## F at the Σ5 (210)[001] symmetric tilt grain boundary in fcc Ir, one solute atom per 0.83 nm²
r2SCAN results
remark: not checked against measurements; a lower, rearranged form isn't counted; the fracture surfaces are metastable
surface segregation energy from a substitutional site in bulk Ir, solute at its most stable site on either fracture surface (negative if bound): -4.85 eV